Calculated properties

orthorhombic Ag3As2O7 (space group Pnma), (011) surface, slab: large; RPBE (remark: relaxed again to an a axis 21% longer than its try's); RPBE E_ad(OH): 1.48 eV; RPBE E_ad(OOH): 4.36 eV; E_ads(OH) − E_ads(OOH) (RPBE): -2.89 eV
trigonal CuS2Ta (space group P-3m1), (0001) surface, slab: large; RPBE; RPBE E_ad(OH): 1.68 eV
trigonal Cs2Pd9Pt4Rh2Te30 (space group P-31m), (0001) surface, slab: large; RPBE; RPBE E_ad(OH): 0.53 eV